compound; system; theory; remark; result
amorphous oxide with a metal composition of In:Ga:Zn = 1:3:2; O atom (bonded to 1 In, 1 Ga and 1 Zn at 1.82 to 2.05 Å), defect-free, melt-quenched sample 3; HSE06 on r2SCAN geometries; "such values missed their lab check; a learned potential made the glass"; ¹⁷O QCC (C_Q) 4.81 MHz
thermal ALD of Mo on Mo(110) from MoO2(acac)2, then CH3CH2I, then H2; doses: 10 Pa for 2 s then 100 Pa for 10 s then 100 Pa for 10 s, with 5 s purges, acac: acetylacetonate; a mean-field microkinetic model on RPBE//rev-vdW-DF2 (worse than guessing on published processes); "this model missed its lab check; the model has no sink for the precursor's carbon, so any that stays limits growth; no growth of Mo, with solid C favoured; that may be false, as this functional puts deposition too far uphill"; "net Mo growth per cycle at 100 °C 0.00 atoms/nm²; net Mo growth per cycle at 200 °C 0.00 atoms/nm²; net Mo growth per cycle at 300 °C 0.00 atoms/nm²"
gas-phase dissociative electron attachment e⁻ + InEt(hmds) → In(hmds)⁻ + C2H5; hmds: bis(trimethylsilyl)amido; ωB97M-V//ωB97X-D3(BJ); not checked against measurements; 0 K thermochemical limit for the reaction 0.23 eV
4H-SiC(0001) slab whose top-layer Si atoms are each capped with a single H; etch step (*C)3SiF + HF(g) → (*C)2SiF2 + *CH (HF breaking the Si-C back bond), 0.98 nm² slab model; r2SCAN+rVV10; "on the hexagonally stacked one of this polytype's two terraces; charges from the smooth valence density"; "summed Bader partial charge of the atoms supplied by the gas (transition state) -0.24 e; Bader charge summed over all atoms from the incoming gas in the adsorbed-product configuration -0.99 e"
gaseous TaMeCl3; name: trichloro(methyl)tantalum; B2GP-PLYP-D3(BJ)//ωB97X-D3(BJ); not checked against measurements; "vertical IP 7.16 eV; ionization energy (adiabatic) 6.71 eV; vertical electron affinity (VEA) 1.04 eV"
wurtzite GaN with Er on 8.33% of the cation sites; stress-free, one quasi-random Ga44Er4N48 cell; HSE06 on r2SCAN+rVV10 geometries; "this method missed its lab check; 4f levels left out"; calculated band gap (counting any defect levels) 3.2 eV
clean (0001) surface of ruthenium; "surface Ru atom (bonded to 9 Ru, and to Zn of the adsorbate; level with the adsorbate-free surface's top heavy atom; one of 3 alike) beside reacted ZnMe2 (split into CH3Zn (on Ru) and CH3 (on Ru)), surface concentration Γ = 0.99 nm⁻²"; r2SCAN+rVV10; other products may be lower; "d_min(Ru–Ru) 2.58 Å; longest Ru–Ru bond length 2.73 Å; r(Ru_surf–Zn_ads) 2.68 Å"
surface-hydroxylated m-HfO₂(1̄11) (2.3 OH_t and 2.3 OH_br per nm²); intact adsorbed GaMe3, surface concentration Γ = 0.76 nm⁻²; r2SCAN on r2SCAN+rVV10 geometries; -; E_vac(with adsorbate) − E_vac(without adsorbate) 0.19 eV
gaseous SiMe3(SH); name: trimethyl(sulfanyl)silane; ωB97M-V//ωB97X-D3(BJ); -; "contribution of sulfur 3p atomic orbitals to the molecular orbital that loses an electron on vertical ionization 84 %; contribution of carbon 2p atomic orbitals to the molecular orbital that loses an electron on vertical ionization 11 %; root-mean-square orbital radius r_rms of the electron removed by vertical ionization 1.7 Å"
wurtzite GaN with 8.33% Sc on the cation sublattice; zero external stress, random alloy modelled by one Ga₄₄Sc₄N₄₈ SQS; r2SCAN meta-GGA; not checked against measurements; "static dielectric constant perpendicular to c at fixed strain 9.90; ε_33^S (static) 11.19"
missing O atom with S added, near the boundary of amorphous Al₂O₃ on amorphous InGaZnO₄; 0.2 angstroms inside the InGaZnO₄ (amorphous) from interface 1; HISS; "one site in one model; a lower structure may be missing; not checked against measurements"; S binding energy at fixed charge state q = +2 (free-atom reference, positive = bound) 2.12 eV
the second transition state in the aqueous cleavage of the Ga-P bond of Ga(OH)2(H2O)-PH2 (a cluster model of GaP) by HBr; "3 further explicit waters, etchant at 1 mol/L, its parts already together, a path on which the metal first binds the new group; at this point: 3 H transfers"; B3LYP-D4/C-PCM; -; "Ga(central)–P(leaving) bond length 2.370 Å; imaginary frequency (absolute value) 1113 1/cm"
wet-etch step in which aqueous HF₂⁻ breaks the Ge-O bond of the GeO₂ cluster model Ge(OH)₃-OGe(OH)₃; 3 extra explicit H2O, [etchant] = 1 M, associative pathway; PBE0-D3(BJ)/SMD//B3LYP-D4; this method missed its lab check; Gibbs energy ΔG of the post-reactive complex relative to the reactants at infinite separation (25 °C) 3.8 kJ mol⁻¹
a single Mo adatom on Cu(111) under 3% of biaxial tension; -; r2SCAN+rVV10; not checked against measurements; adatom migration barrier for hopping in the most favourable direction 0.025 eV
P42/nmc-phase ZrO₂ whose cation sites are 12.5% Y and whose O sites are 3.12% vacant, the vacancies compensating the dopant; film constrained in plane to the (111) net of the polar phase, biaxially strained by +2%, own lowest-energy orientation, alloy modeled by one Zr₂₈Y₄O₆₂ SQS; r2SCAN+rVV10; the tetragonal cell is distorted, and is tetragonal only on average; "average Z*_Born(Y) 3.96 e; average Z*_Born(Zr) 5.34 e; average Z*_Born(O) -2.67 e"
α-quartz SiO2(0001) with 9.7 geminal silanols per nm²; "C atom (bonded to 2 H, C and Al; one of 3 alike) of intact adsorbed AlEt3, coverage 0.70 per nm²"; r2SCAN on r2SCAN+rVV10 geometries; -; "net Bader charge of the carbon atom in the ground state -0.59 e; Bader atomic charge q(C) in the core-hole final state, hole charge counted -1.31 e; ΔN_Bader of the adsorbate (core-hole state minus ground state, overestimates charge transfer) 0.07; range of initial-state C 1s core-level shifts among like atoms (max − min) 0.44 eV"